Simulation summary

Formula & Symmetry & System & Theory & Remark & Result & experimental value \\
\hline
SnGe3Se4 & P21/m, monoclinic & sheet, number of layers: 1 & DFT (LDA) & - & calculated smallest direct gap 1.099 eV & - \\
MoGe & P213, cubic & - & PET-OMAD-S (machine-learned potential) & - & volume 15.1 Å³/atom & - \\
Ge5Si3 & P3m1, trigonal & neutral Ge-on-Si antisite defect (site 3 of 3), 32-site supercell & hybrid DFT (HSE06) & - & calculated widest gap near the Fermi level 0.794 eV; calculated gap between filled and empty levels 0.794 eV & - \\
Mn2Fe2Co & C2/m, monoclinic & (100) slab, 11.5 Å thick film & WC & doubtful: it includes the strain energy of another functional's geometry & surface energy 3.34 J/m2 & - \\
indium monoantimonide & - & (10-10) film, thickness ≈ 12 Å & DFT (PBEsol) & - & lattice constant a 4.600 Å; lattice constant b 7.568 Å; mean distance to the nearest neighbour 2.792 Å; height between the outermost atoms 9.877 Å & - \\
ScGaN2 & P3m1, trigonal & (11-20) slab, 8.5 Å thick film & SCAN & doubtful: it includes the strain energy of another functional's geometry & surface energy 1.48 J/m2 & - \\
tetragonal strontium titanium oxide & I4/mcm, tetragonal & neutral Sr vacancy, 40-site supercell, all Δμ = 0 relative to the elemental phases & PET-OMat-S (machine-learned potential) & - & formation energy 8.04 eV & - \\
CoFe & Cmme, orthorhombic & (010) slab, 8.1 Å thick film & DFT (PBE) & - & mean distance to the nearest neighbour 2.410 Å; distance between the film's outermost nuclei 6.087 Å; shortest distance between two atoms 2.380 Å & - \\
B33 ZrNi & Cmcm & - & DFT (PBE) & - & density of states within about 0.2 eV of the Fermi level 0.712 states/eV per atom; mean Fermi velocity 3.039 10⁵ m/s & - \\
WMoS2Te2 & Cm, monoclinic & sheet, thickness of 2 layers & GLLB-SC & doubtful & hole mass (harmonic mean over directions) 2.421 m_e & - \\
cobalt sulfoantimonide & P213, cubic & Cl atom occupying a S lattice site, on 1 of 16 sublattice sites & SevenNet-l3i5 (machine-learned potential) & - & substitution energy 0.74 eV & - \\
wurtzite zinc monoselenide & - & (10-10) slab, 13.8 Å thick film & DFT (PBEsol) & - & calculated band gap 1.60 eV & bulk ZnSe (wurtzite, P63mc): band gap 2.8 eV (0 K, direct) \\
beta-Ga2O3 & C2/m & - & PBE+D3(BJ) & - & calculated band gap 1.85 eV & band gap 4.9 eV (bulk) \\
ZrSi2 & - & (001) film, about 9 Å thick, with Ta for the outermost Zr & DFT (PBEsol) & - & work function 4.55 eV & - \\
Ta2WMoSi8 & Cmm2, orthorhombic & - & RPBE & - & density of states within about 0.4 eV of the Fermi level 0.246 states/eV per atom & - \\
Rb2TeBr3Cl3 & Fmm2, orthorhombic & - & DFT (PBE) & - & electron effective mass 0.39 m_e & - \\
Pb3STe2 & I4/mmm, tetragonal & (100) slab, 4.5 Å thick film & DFT (LDA) & - & electron affinity 3.77 eV & - \\
CoNiGeSi3 & - & (11-20) film, about 8 Å thick, with Ir for the outermost Co & DFT (r2SCAN) & - & density of states within about 0.2 eV of the Fermi level 0.345 states/eV per atom & - \\
TiVTe4 & P2/m, monoclinic & sheet, number of layers: 1 & PBE+D3(BJ) & - & mean distance to the nearest neighbour 2.720 Å; height between the outermost atoms 3.559 Å; lattice constant a 3.625 Å; lattice constant b 6.220 Å & - \\
AlGa5P3As3 & Cm, monoclinic & - & DFT (PBEsol) & - & electron effective mass 0.10 m_e & - \\
CuPt-ordered InGaSb2 & R3m, rhombohedral & - & WC & doubtful: it includes the strain energy of another functional's geometry & formation energy -0.07 eV/atom & - \\
Ga4Se3S & P3m1, trigonal & neutral S-on-Se antisite defect (site 4 of 6), 48-site supercell, all Δμ = 0 relative to the elemental phases & rev-vdW-DF2 & - & formation energy -0.35 eV & - \\
Hf2Se3S & P-3m1, trigonal & - & MACE-MPA-0+D3(BJ) (machine-learned potential) & - & volume 23.2 Å³/atom & - \\
Ga3AlAs4 & P3m1, trigonal & (11-20) slab, 4.1 Å thick film & CHGNet 0.3.0+D3(BJ) (machine-learned potential) & - & surface energy 0.54 J/m2 & - \\